Calculated properties

| Compound | Space group | Functional | Calculated energy gap [eV] |
|---|---|---|---|
| CrNb4V2SiO20 | Pm, no. 6 | HSE06 hybrid DFT | 2.80 |